Simulation summary

With HSE12s, we obtain for a sheet of CrInS$_3$ (Cmc2$_1$) (2L) an E$_{vac}$ − E$_{VBM}$ of 6.81 eV.

Calculations on a (11$\bar{2}$0)-oriented wurtzite magnesium sulfide surface (thickness t = 14.1 Å) with TASK yield an E$_{vac}$ − E$_{VBM}$ of 6.89 eV.

With r²SCAN, we obtain for the (010) surface of Ga3NP2 (Imm2) (21.9 Å film) an E$_{vac}$ − E$_{VBM}$ of 5.50 eV.

Calculations on the (010) surface of Y2ScGaN4 (C2/m) (8.1 Å film) with r²SCAN yield an E$_{vac}$ − E$_{VBM}$ of 3.55 eV.

Calculations on a (100)-oriented ordered CdSe$_{0.8}$Te$_{0.2}$ surface (I$\bar{4}$) (thickness t = 9.7 Å) with GAM yield an E$_{vac}$ − E$_{VBM}$ of 5.31 eV.

With HSE, we obtain for a (100)-oriented CrBaS$_2$ surface (P4/nmm) (thickness t = 9.1 Å) an E$_{vac}$ − E$_{VBM}$ of 3.48 eV.

Calculations on a (010)-oriented Na$_3$H$_2$I surface (Immm) (thickness t = 9.4 Å) with TASK yield an E$_{vac}$ − E$_{VBM}$ of 5.16 eV.

Calculations on a sheet of SnZnS2 with HSE12 (remark: doubtful) yield an E$_{vac}$ − E$_{VBM}$ of 6.55 eV.

With vdW-DF2, we obtain for the (11-20) surface of MgCdZn2Te4 (P3m1) (11.0 Å film) an E$_{vac}$ − E$_{VBM}$ of 5.69 eV.

With r²SCAN, we obtain for a (11$\bar{2}$0)-oriented La$_2$RbCsO$_4$ surface (P$\bar{6}$m2) (thickness t = 9.3 Å) an E$_{vac}$ − E$_{VBM}$ of 2.70 eV.

With optB86b-vdW, we obtain for a (110)-oriented CdBeO$_2$ surface (I$\bar{4}$2d) (thickness t = 9.8 Å) an E$_{vac}$ − E$_{VBM}$ of 6.04 eV.

With HSE, we obtain for the (001) surface of K2MoO2S2 (C2/c) (12.3 Å film) an E$_{vac}$ − E$_{VBM}$ of 6.47 eV.

With DFT-LDA, we obtain for a (110)-oriented SnGa$_2$Te surface (I$\bar{4}$2d) (thickness t = 8.7 Å) an E$_{vac}$ − E$_{VBM}$ of 4.60 eV.

With HSE, we obtain for a (10$\bar{1}$0)-oriented SnPb$_5$S$_4$Se$_2$ surface (P$\bar{3}$m1) (thickness t = 7.3 Å) an E$_{vac}$ − E$_{VBM}$ of 5.34 eV.

Calculations on the (010) surface of LiSrAs (Pnma) (11.2 Å film) with r²SCAN+rVV10 yield an E$_{vac}$ − E$_{VBM}$ of 3.11 eV.

With GGA-PBEsol, we obtain for a (010)-oriented WCs$_2$O$_2$F$_4$ surface (C2/m) (thickness t = 9.2 Å) an E$_{vac}$ − E$_{VBM}$ of 5.79 eV.

Calculations on the (110) surface of GaAl2P3 (C2221) (5.2 Å film) with HISS yield an E$_{vac}$ − E$_{VBM}$ of 6.54 eV.

With r²SCAN, we obtain for the (100) surface of Hg2Zn3S4Se (I-4m2) (3.9 Å film) an E$_{vac}$ − E$_{VBM}$ of 5.84 eV.

With HSEsol, we obtain for the (100) surface of AgCuIn2Se4 (I-42m) (11.8 Å film) an E$_{vac}$ − E$_{VBM}$ of 6.23 eV.

With HSE12s, we obtain for a sheet of Sn$_3$Zr$_2$Se$_{10}$ (C2/m) (2L) an E$_{vac}$ − E$_{VBM}$ of 6.48 eV.

With HSE, we obtain for a (010)-oriented MnCaF$_6$ surface (C2/m) (thickness t = 14.3 Å) an E$_{vac}$ − E$_{VBM}$ of 9.72 eV.

In experiments on CuInS2 (I-42d), the ionisation energy is 5.05 eV. Calculations on a (110)-oriented copper indium sulfide surface (Pnma) (thickness t = 9.2 Å) with r²SCAN+D3(BJ) yield an E$_{vac}$ − E$_{VBM}$ of 5.69 eV.

With HSE, we obtain for a (010) film of GaAlN2 (about 8 Å thick, with In for the outermost Ga) an E$_{vac}$ − E$_{VBM}$ of 4.23 eV.

With TASK, we obtain for a sheet of ordered SnS$_{0.5}$Se$_{1.5}$ (Cm) (1L) (remark: doubtful) an E$_{vac}$ − E$_{VBM}$ of 6.44 eV.